First-principles data

* Zr₅CN₄ (I4/m): r²SCAN volume per atom 12.3 A^3/atom
* GaSiTe4 (I-4): r2SCAN+rVV10 volume-normalised absorption cross-section of a small spherical particle in water over 400–700 nm 6.2 μm²/μm³, volume-normalised absorption cross-section of a small spherical particle in water over 700–1350 nm 11 μm²/μm³
* TlPbF3 (R3c): HSE06 calculated band gap 4.72 eV
* Ca2LaRhO6 (P21/c): r²SCAN elastic tensor component C46 5.0 GPa
* Cr₃Mn₃Se₈ (R3̄m): r²SCAN magnetization M 1.64 Bohr magnetons per atom
* AgFr₂As (Cmcm): r2SCAN+rVV10 shifted to the HSE06 gap refractive index n along [100] at λ = 589 nm 3.02, refractive index along the b axis at 589 nm 3.50, refractive index for 589 nm light polarised parallel to the c-axis 3.81
* Y₂Ba₃F₁₂ (P4/mbm): r²SCAN bulk modulus 61 GPa
* PdAg6Au (P-6m2): r²SCAN absorptive part of the interband relative permittivity at 0.5 eV 133, absorptive part of the interband relative permittivity at 0.75 eV 34, absorptive part of the interband relative permittivity at 1 eV 12, absorptive part of the interband relative permittivity at 1.25 eV 6.0, absorptive part of the interband relative permittivity at 1.5 eV 5.1, absorptive part of the interband relative permittivity at 2 eV 7.0
* YOBr (R3̄m): r2SCAN+SOC valence-band spin splitting 0.00 meV, valence-band spin-splitting coefficient α 0.00 eV Å, spin splitting of the conduction band 0.00 meV, SOC-induced spin-splitting parameter α (conduction band) 0.00 eV Å
* NbSeI₃ (C2/c): r2SCAN+rVV10 elastic tensor component C46 0.5 GPa
* MgNa₂GeCl₆ (R3): r²SCAN me* (DOS) 2.4 m₀, effective density of states for electrons at room temperature 9.1e+19 cm⁻³, energy separation to the next conduction band 0.46 eV, effective mass of a hole (m*h) 6.4 m₀, hole density-of-states effective mass 13 m₀, effective density of states in the valence band at room temperature 1.2e+21 cm⁻³
* ZrTi2Ni9 (R3m): r²SCAN volume-normalised absorption cross-section of a small spherical particle in water over 400–700 nm 8.4 μm²/μm³, volume-normalised absorption cross-section of a small spherical particle in water over 700–1350 nm 2.3 μm²/μm³
* Ba8Sr2Ga (C2/m): r²SCAN density 3.50 g cm⁻³
* CaTlKBr₆ (P3̄1c): r2SCAN+rVV10 volume per atom 35.0 A^3/atom
* SrCa2MgBr8 (P2/m): r2SCAN+rVV10 enthalpy of formation -2.14 eV atom⁻¹
* CsFeCl3·2H2O (Pcca): r2SCAN+U Vzz at the Cs nucleus -4.77 ×10²¹ V/m², asymmetry parameter of the electric field gradient at Cs 0.09, abs(CQ) for Cs 0.396 MHz, position of the highest-frequency peak in the cesium NQR spectrum 0.085 MHz, Vzz at the Fe nucleus 20.1 ×10²¹ V/m², asymmetry parameter of the electric field gradient at Fe 0.17
* Na2Cr2HfS6 (C2/m): r²SCAN average atomic basin volume of sodium from Bader analysis 9.3 Å^3, average atomic basin volume of chromium from Bader analysis 9.7 Å^3, average atomic basin volume of hafnium from Bader analysis 12.0 Å^3, average atomic basin volume of sulfur from Bader analysis 28.2 Å^3
* Rb₂GeVF₆ (Fm3̄m): r2SCAN+U effective density of states in the valence band at room temperature 3.6e+21 cm⁻³, splitting between the top valence band and the next same-spin band 0.00 eV, energy separation between the spin-up and spin-down valence-band maxima 2.44 eV
* Ga₂KCl₇ (Pna2₁): HSE06 calculated band gap 5.81 eV
* InZnHf₂ (P4/mmm): r²SCAN ħω_p 4.04 eV, Fermi velocity vF (rms) 3.95 ×10⁵ m/s, figure of merit ρ0λ 13.1 ×10⁻¹⁶ Ω m², ħω_p,min 2.89 eV, Drude plasma energy (maximum over directions) 4.50 eV, ρλ product along the best axis 11.1 ×10⁻¹⁶ Ω m²
* Cs2VBr5Cl (Fmm2): r2SCAN+U+rVV10 shifted to the HSE06 gap refractive index n along [100] at λ = 589 nm 2.67, refractive index along the b axis at 589 nm 2.64, refractive index for 589 nm light polarised parallel to the c-axis 2.41
* Pr₂Li₂Ge₃ (Cmcm): r²SCAN (remark: metallic, and in good metals electrons carry most of the heat) ratio of bulk modulus to shear modulus 1.31, longitudinal acoustic velocity 4.76 km/s, vt 2.93 km/s, Debye-averaged speed of sound 3.23 km/s, Debye temperature θD 349 K, minimum lattice thermal conductivity κ_min 0.78 W/m·K
* CuRhNb₂ (P4/mmm): r²SCAN density of states at the Fermi level 0.71 per eV per atom
* Sr4SiP4 (P-43n): r2SCAN+rVV10 average atomic basin volume of strontium from Bader analysis 20.0 Å^3, average atomic basin volume of silicon from Bader analysis 9.0 Å^3, average atomic basin volume of phosphorus from Bader analysis 37.4 Å^3